Simulation summary

crystal & case & method & remark & result \\
\hline
amorphous In-Ga-Zn oxide (In:Ga:Zn = 1:1:2) & O atom (bonded to 2 Ga and 1 Zn; 3.13 Å from the defect) at an O vacancy (charge 0; the missing O was bonded to 2 Ga and 1 Zn; nearest metals Ga at 1.6 Å, Ga at 1.6 Å, Zn at 2.4 Å, Zn at 3.2 Å and Zn at 3.6 Å) & HSE06 on r2SCAN geometries & such values missed their lab check; a learned potential made the glass & ¹⁷O quadrupolar coupling constant C_Q 6.01 MHz \\
intermediate of the proton-transfer (protolysis) reaction Rh(CH₂CHCH₂)(CO)₂ + HI → RhI(CO)₂ + CH₃CHCH₂ in the gas phase & singlet, whose only reacting bonds are the old Rh-C and the new Rh-I & ωB97X-D3(BJ) & - & Rh-C internuclear distance for the bond broken in going from reactants to products 2.18 Å; Mayer bond order of the Rh–C bond broken in the reaction 1.68; H-I internuclear distance for the bond broken in going from reactants to products 2.91 Å; Mayer bond order of the H–I bond broken in the reaction 0.03; Rh-I bond distance (bond that forms during the reaction) 2.64 Å; Mayer bond order for the rhodium–iodine bond established in the course of the reaction 0.87 \\
hexagonal wurtzite GaN(0001) slab between the Hf-terminated (111) surfaces of two HfN electrodes shorted together & 8 cation planes thick, rock-salt HfN strained to fit the film, single domain, at the interface that the polarization points away from & r2SCAN+rVV10 & not checked against measurements; an interface reacted & areal density of N(film)–Hf(electrode) contacts 34.2 per nm²; smallest interatomic separation between film-side N and electrode-side Hf 2.08 Å; avg. contact length, film N to electrode Hf 2.08 Å; areal density of Ga(film)–Hf(electrode) contacts 34.2 per nm²; smallest interatomic separation between film-side Ga and electrode-side Hf 3.55 Å; avg. contact length, film Ga to electrode Hf 3.56 Å \\
wurtzite AlN co-doped with Mg (16.7% of cation sites) and Si (16.7% of cation sites) & stress-free, one quasi-random Al32Mg8Si8N48 cell, uniform polarization reversal through the layered hexagonal structure & r2SCAN+rVV10 & - & mean anion displacement relative to the cations 1.177 Å; average dynamical charge per anion along the switching path -2.99 e \\
clean (1̄11) surface of monoclinic HfO₂ & recoil ejection of O from the surface, kick 25° from the outward normal at a random open azimuth to the O atom, which has 2 O-Hf bonds to the surface and is outermost, 1.31 nm² cell at 0 K, one trajectory after a recoil of 11.14 eV & r2SCAN molecular dynamics & - & backward pull on the O atom 5.62 fs into the trajectory 5.66 eV/Å; backward pull on the O atom 11.32 fs into the trajectory 5.30 eV/Å; backward pull on the O atom 20.02 fs into the trajectory 1.49 eV/Å; backward pull on the O atom 28.97 fs into the trajectory 1.04 eV/Å; backward pull on the O atom 40.68 fs into the trajectory 0.68 eV/Å; backward pull on the O atom 53.57 fs into the trajectory 0.38 eV/Å \\
alpha-quartz silica & complex formed by an interstitial copper atom and carbon at the oxygen position, charge +1, spin 1, about C1 symmetry, nucleus: Si with 3 O at 1.61 to 1.62 Å and 1 C at 1.79 Å, 1.79 Å from the atom with the most spin & DD-PBE0 on HSE06 geometries & the ground state is unsure & integrated spin magnetization in the atom's Voronoi volume 0.028 electrons \\
anatase TiO₂ co-doped with 2 Ga substituting for Ti and 2 interstitial H per 8 formula units & lowest arrangement found, stress-free & HSE06 on r2SCAN+rVV10 geometries & the same calculation in r2SCAN+rVV10 missed its lab check; these methods wrongly put other TiO2 phases below rutile & ΔE_tot w.r.t. the rutile-type phase -11.1 meV per formula unit \\
interstitial Cl in amorphous In-Ga-Zn oxide (In:Ga:Zn = 2:1:1) & at a site where it rests at charge -1 as a chloride ion, with Cl bonded to In at 2.62 Å, In at 2.65 Å, In at 2.77 Å, In at 2.96 Å, In at 2.97 Å, Fermi level at the conduction band minimum, against ½Cl2 & DD-PBE0 & a learned potential made the glass; not checked against measurements; one site in one model & formation energy of the defect in the -1 charge state -0.53 eV \\